Crystal  Symmetry  Case  Method  Remark  Result
Ga4NP2As  P3m1  (11-20) surface, 9.3 Å film  GGA-PBEsol  doubtful: the cells may differ in a second way, such as a distortion that only some of them made, so their differences needn't come from the stated change  EA 4.00 eV
TaNbS5  C2  -  GGA-PBEsol  doubtful: the gap is so narrow that the bands may be inverted  directional harmonic mean hole mass ⟨1/m$_h$*⟩⁻¹ 0.624 mₑ
Pt5InGe  P4/mmm  neutral Pt vacancy (12-fold site), 28-atom cell  r2SCAN+SOC  -  D(E) averaged from about 0.4 eV below to about 0.4 eV above E$_F$ 0.410 states/eV per atom
In$_2$PdLa  -  thin film exposing the (001) face, around 11 angstroms thick, outermost indium swapped out for zinc  GGA-PBEsol  -  average nearest-neighbor distance ⟨d$_{NN}$⟩ 2.771 Å; geometric thickness (center to center of the outermost atoms) 9.749 Å; distance from a substituted site to the nearest host atom in the film 2.655 Å
In$_3$TeF$_7$  Cm, no. 8  -  rev-vdW-DF2  -  theoretical density 4.021 g/cm³; average nearest-neighbor distance ⟨d$_{NN}$⟩ 2.213 Å; average distance from Te to its 3 nearest neighbors 2.801 Å
AsTe$_2$  -  thin film exposing the (0001) face, around 11 Å in thickness  PBEsol+D3(BJ)  -  D(E) averaged from about 0.2 eV below to about 0.2 eV above E$_F$ 1.131 states/eV per atom
L12 Rh$_3$Ti  -  Lu$_{\mathrm{Ti}}$ center, 12.5% Lu doping  vdW-DF-cx  -  D(E) averaged from about 0.4 eV below to about 0.4 eV above E$_F$ 0.926 states/eV per atom
Ni$_2$PtMn$_2$Pd$_2$  Amm2, no. 38  -  GGA-PBEsol  not the ground state  net magnetization 1.36 μB/atom
AlFeRuTi  F$\bar{4}$3m, no. 216  (110) slab, 6.3 Å thick  DFT-LDA  -  net magnetization 0.26 μB/atom
Rh$_2$Ir  I4$_1$/amd, no. 141  (001) slab, 17.1 Å thick  GGA-PBEsol  -  theoretical band-gap energy 0.00 eV
Al$_6$NiRu$_3$  Amm2, no. 38  neutral V$_{\mathrm{Al}}$ center (site 2 of 6), 30-atom supercell, referenced to the pure elements  r2SCAN meta-GGA  -  formation energy E$_f$ 2.30 eV
Hg$_6$CdTe$_7$  Cm, no. 8  As$_{\mathrm{Te}}$ center (site 6 of 7), site fraction 1/21  HSE06 hybrid DFT  -  energy of substitution 1.26 eV
Al$_4$Ga$_3$N$_7$  R$\bar{3}$m, no. 166  Zn$_{\mathrm{Al}}$ center (site 2 of 2), 25% Zn doping  PBEsol+U  doubtful  total spin magnetic moment of the cell 0.000 Bohr magnetons; largest atomic spin magnetic moment 0.000 Bohr magnetons
SnAg$_2$STe$_2$  Cmc2$_1$, no. 36  -  MS-B86bl  -  strong-absorption onset (α = 10 μm⁻¹) 0.833 eV; reflectivity at 589 nm 25.86 %; index of refraction at 589 nm 2.797; imaginary refractive index (589 nm) 0.821; index of refraction at 193 nm 1.548; imaginary refractive index (193 nm) 1.813
orthorhombic PtSi  -  (110) slab, 9.1 Å thick  r2SCAN+SOC  -  D(E) averaged from about 0.2 eV below to about 0.2 eV above E$_F$ 0.295 states/eV per atom
β-InSe  -  Ta$_{\mathrm{Se}}$ center, site fraction 1/16  r2SCAN meta-GGA  doubtful: it includes the strain energy of another functional's geometry  energy of substitution 5.53 eV